Computed values

Task: estimate the r2SCAN meta-GGA result for Pt₄InSn₁₂ (Im3̄).
Answer: nearest neighbours (Pt–Sn) 2.67 Å and nearest neighbours (In–Sn) 3.55 Å